DFT results

When ordered BaZr0.5Ti0.5O3 in P4mm is calculated with WC, the total energy with respect to the Fm-3m structure is 2.13 meV atom⁻¹.

When Ba3ZrHf2O9 in P4/mmm is calculated with MACE-MPA-0 (machine-learned potential) (remark: without LO-TO splitting), the maximum zone-center phonon frequency (no LO-TO splitting) is 736 cm^-1.

When a 2D sheet of ZnAl2Se4 is calculated with HSE06@PBE, the electron affinity (EA) is 3.16 eV.

When HfSnS2Se2 in P3m1 is calculated with HSE06@PBE, the computed energy gap is 1.31 eV.

We ran PBE on TaVN2 in P4/mmm and found that its total magnetic moment per atom is 0.32 μ_B/atom.

We ran MACE-MPA-0 (machine-learned potential) on AgInCr4Se8 in F-43m (-0.75% biaxial strain in the (111) plane) and found that its cell volume per atom is 22.6 Å³ per atom.

We ran r2SCAN+D3(BJ) on LaBiAl2O6 in P42/mcm and found that its cell volume per atom is 10.7 Å³ per atom.

We ran PBEsol on ZnNi2O4 in Fd-3m and found that its cell volume per atom is 9.7 Å³ per atom.